Calculated properties

compound & symmetry & system & functional & remark & result \\
\hline
antipolar orthorhombic Pbca HfO₂ & - & coherent with the (011) plane of the polar phase at +1% biaxial strain, in its own most stable orientation & r2SCAN+rVV10 & not checked against measurements & shortest edge of the pseudocubic cell 4.993 Å; middle edge of the pseudocubic cell 5.057 Å; longest edge of the pseudocubic cell 5.283 Å \\
O vacancy that has trapped two H in amorphous In–Ga–Zn oxide of composition In:Ga:Zn = 2:1:2 & - & averaged across sites & HSE06 + transition-state theory with r2SCAN prefactors & a learned potential made the glass; not checked against measurements & log10 of the lowest-barrier hop's rate per second (charge 0, H moves among the metals, at 100 °C) 5.4; log10 of the lowest-barrier hop's rate per second (charge 0, H moves among the metals, at 250 °C) 7.6; log10 of the lowest-barrier hop's rate per second (charge 0, H moves among the metals, at 400 °C) 8.8 \\
ZrSiO₄ & I4₁/amd & Zr-site Ir (IrZr) & r2SCAN & the spin is unsure & unpaired electrons (charge +2) 1; unpaired electrons (charge +1) 0.0; unpaired electrons (charge 0) 1; unpaired electrons (charge -1) 0.0; unpaired electrons (charge -3) 0.0; local moment on the Ir atom (charge +2, in its PAW sphere) 0.45 μB \\
methylated amorphous SiO2 (a model of SiOCH), with 2.8 Si-CH3 and 1.4 OH per nm² & - & reaction O-H* + HfCl4 → O-HfCl3* + HCl at a full inhibitor layer of butylphosphonic acid (bound by BuPO3H2 + OH* → PC4H10O3* + H2O; 0.7 per nm²), 1.45 nm² cell, gas at 10 Pa & transition-state theory on rev-vdW-DF2//r2SCAN+rVV10 & not checked against measurements; one patch of a glass that a learned potential made; the slab may have a lower form; with estimated vibrations & log10 of the rate constant of the reaction from the adsorbed state in s⁻¹ (250 °C) -3.3 \\
pristine (0001) face of the α polymorph of Al₂O₃ & - & ordered monolayer of the carboxylic acid C11H5F17O2 (R-COOH → RCOO* + H*, R = 1H,1H,2H,2H-perfluorodecyl, H* on a surface anion), molecular coverage 2.04 nm⁻², 2 per periodic cell & rev-vdW-DF2 & this kind of calculation missed its lab check; such changes were mostly too negative; a surface atom has sunk, which raises the work function, and another form may be as low & change in work function on coating (the step in the vacuum level, with no band bending) 0.27 eV \\
the reaction AlI3* → AlI2* + I* on Al-terminated γ-TiAl(110) & - & - & RPBE//rev-vdW-DF2 & it probably has a faster way to split; no saddle was found on the path; a reactant or product has no intact minimum & energy of the proposed path's top relative to the gas-phase reactant -1.31 eV \\
Cl at the Σ9 (114)[1-10] symmetric tilt grain boundary in bcc Mo & - & interstitial occupancy, solute areal density of 4.75×10¹⁴ cm⁻² & r2SCAN + Landauer transport & this method missed its lab check on pure metals' clean boundaries; the solute changed the boundary's structure & specific resistance added to the clean boundary's 0.251 fΩ m²; specific resistance 1.14 fΩ m²; mean electron reflection probability 58.4 %; Landauer conductance per area 0.5115 ×10¹⁵ S/m² \\
bare silicon (100) with p(2×2) dimer buckling & - & recoil ejection of Si from the surface, kick along the outward normal to the Si atom, which has 3 Si-Si bonds to the surface and is outermost, 1.18 nm² cell at 0 K & r2SCAN molecular dynamics & this method missed its lab check on differences between elements' cohesive energies & threshold recoil energy 8.03 eV; ratio of the threshold recoil energy to the frozen-atom removal energy 1.27 \\
Pca2₁ HfO₂ with 3.12% Sn on the cation sites & - & zero stress, one Hf₃₁SnO₆₄ SQS supercell, coherent switching, oxygen moving across the cation planes, Pbcm pathway & r2SCAN+rVV10 & this method missed its lab check; real films switch at far lower fields & intrinsic coercive field from the path's steepest slope (forward) 17.3 MV/cm; intrinsic coercive field from the path's steepest slope (backward) 17.2 MV/cm \\
wurtzite-type AlN with gadolinium substituted on 8.33% of the cation sites & - & no applied stress, one SQS realization with cell contents Al₄₄Gd₄N₄₈, uniformly poled (one domain) & r2SCAN+rVV10 & not checked against measurements & piezoelectric constant e33 1.61 C/m²; piezoelectric constant e31 -0.64 C/m²; piezoelectric constant e15 -0.35 C/m²; piezoelectric constant e31,f of a clamped film -1.19 C/m² \\
Mo–Xe pair (neutral atoms, isolated) & - & most stable electronic state found within the spin-unrestricted approach & scalar-relativistic r2SCAN & - & expectation value of S² (0.8 Å apart) 2.01; expectation value of S² (0.9 Å apart) 2.01; expectation value of S² (1 Å apart) 2.01; expectation value of S² (1.1 Å apart) 2.01; expectation value of S² (1.2 Å apart) 2.02; expectation value of S² (1.3 Å apart) 6.01 \\
glassy InGaZnO₄ & - & O atom (bonded to 1 In, 2 Ga and 1 Zn; 2.72 Å from the defect) at an O vacancy (charge 0; the missing O was bonded to 2 Ga and 1 Zn; nearest metals Ga at 1.6 Å, Ga at 1.6 Å, Zn at 2.0 Å, Zn at 3.8 Å and In at 3.8 Å) & HSE06 on r2SCAN geometries & such values missed their lab check; a learned potential made the glass & quadrupole coupling C_Q of ¹⁷O 4.05 MHz \\
gaseous La(iPrCp) & - & name: (isopropylcyclopentadienyl)lanthanum & ωB97X-D3(BJ) & a ground state's spin is unsure & Hirshfeld charge on the La atom 0.17 e; Hirshfeld charge on the isopropylcyclopentadienyl ligand -0.17 e \\
the gas-phase reaction GaMe2(OCH2CF3) → GaMe2 + OCH2CF3 & - & - & a collision-limit estimate on PBE0-D3(BJ) & not checked against measurements & log10 of an upper bound on the high-pressure rate constant in s⁻¹ (200 °C) -24.5; log10 of an upper bound on the high-pressure rate constant in s⁻¹ (300 °C) -16.7; log10 of an upper bound on the high-pressure rate constant in s⁻¹ (400 °C) -11.3 \\
structurally rearranged NH₂- and NH-functionalized amorphous Si₃N₄ with bromine in place of 0.9 NH₂ groups per square nanometer & - & surface unit cell of 1.16 nm² & r2SCAN+rVV10 & one patch of a glass that a learned potential made & mean Bader charge (added Br bonded to 1 Si) -0.75 e; mean Br-Si bond length (added Br bonded to 1 Si) 2.301 Å \\
a free-standing (110) film of 8 cation layers cut from monoclinic (P21/c) Hf0.5Zr0.5O2 & - & Hf and Zr in alternate planes, bare & HSE06 on r2SCAN+rVV10 geometries & not checked against measurements; the k-mesh can miss a band edge & ionisation energy (face with the higher vacuum level) 6.64 eV; ionisation energy (face with the lower vacuum level) 6.62 eV; electron affinity (face with the higher vacuum level) 1.56 eV; electron affinity (face with the lower vacuum level) 1.53 eV; calculated band gap (counting any surface states) 5.1 eV \\